## NiCu6Au [P4/mmm]
DFT-r2SCAN results
Cu–Cu nearest-neighbor distance: 2.49 Å
minimum Ni–Cu interatomic distance: 2.49 Å
minimum Cu–Au interatomic distance: 2.59 Å

## monoclinic Ca$_3$MgRh [C2/m]
DFT-r2SCAN results
ρ × λ (worst axis): 28.7 ×10⁻¹⁶ Ω m²

## trigonal NaCaCeF$_6$ [P3]
r2SCAN+U results
number of electrons in occupied 5d states per Ce atom: 0.9
normalized first moment of the occupied Ce 5d projected density of states about the VBM: -6.38 eV
number of electrons in occupied 4f states per Ce atom: 1.2
normalized first moment of the occupied Ce 4f projected density of states about the VBM: -0.34 eV
number of electrons in occupied 2p states per F atom: 5.6
normalized first moment of the occupied F 2p projected density of states about the VBM: -5.49 eV

## tetragonal Na$_2$PtF$_6$ [P4$_2$/mnm]
DFT-HSE06 results
theoretical band-gap energy: 4.93 eV

## tetragonal Cu$_2$SeS [P$\bar{4}$m2]
DFT-r2SCAN results
bulk modulus B$_0$: 85 GPa

## Cs3La(N3)6 [P-1]
DFT-r2SCAN results
number of electrons in occupied 2p states per N atom: 3.2
normalized first moment of the occupied N 2p projected density of states about the VBM: -4.15 eV

## Bi2AlPd8 [C2/m]
DFT-r2SCAN results
volume-specific absorption cross-section σ$_{abs}$/V of a small sphere in H₂O (400–700 nm): 19 μm²/μm³
volume-specific absorption cross-section σ$_{abs}$/V of a small sphere in H₂O (700–1350 nm): 4.3 μm²/μm³

## rhombohedral Ce$_2$Cu$_5$Zn$_2$ [R$\bar{3}$m]
DFT-r2SCAN results
heat of formation: -0.17 eV per atom

## cubic NaPb$_3$ [Pm$\bar{3}$m]
DFT-r2SCAN results
DOS at E$_F$ with SOC: 0.71 per eV per atom

## tetragonal Ba$_2$Pd$_4$In$_3$Sn [P$\bar{4}$m2]
DFT-r2SCAN results
DOS at E$_F$ with SOC: 0.51 per eV per atom

## orthorhombic Ag$_5$F [Cmmm]
DFT-r2SCAN results
ε″ (interband, 3 eV): 5.1
ε″ (interband, 5 eV): 3.8

## NaAg3Br4 [I-42m]
r2SCAN+rVV10 results
theoretical minimum direct band gap: 2.01 eV

## tetragonal Zn$_5$Ga$_2$ [I4/mmm]
DFT-r2SCAN results
plasma frequency: 10.00 eV
Fermi-surface rms average of v$_F$: 14.4 ×10⁵ m/s
ρλ: 7.41 ×10⁻¹⁶ Ω m²
lowest plasma frequency ω$_p$: 8.99 eV
maximum plasma energy ħω_p: 10.47 eV
ρλ along the most favorable axis: 6.92 ×10⁻¹⁶ Ω m²

## tetragonal NaAgCu$_2$F$_8$ [I$\bar{4}$]
r2SCAN+U results
mean atomic volume: 12.3 Å^3/atom

## Pd2Te3Se [C2/m]
r2SCAN+rVV10 results
Pd 4d contribution to N(E$_F$) in states per eV per Pd atom: 0.23
Te 5s contribution to N(E$_F$) in states per eV per Te atom: 0.018
Te 5p contribution to N(E$_F$) in states per eV per Te atom: 0.43
Se 4p contribution to N(E$_F$) in states per eV per Se atom: 0.32

## orthorhombic Rb$_6$Sn$_2$S$_7$ [P2$_1$2$_1$2$_1$]
r2SCAN+rVV10 results
normalized first moment of the occupied S 3p projected density of states about the VBM: -1.05 eV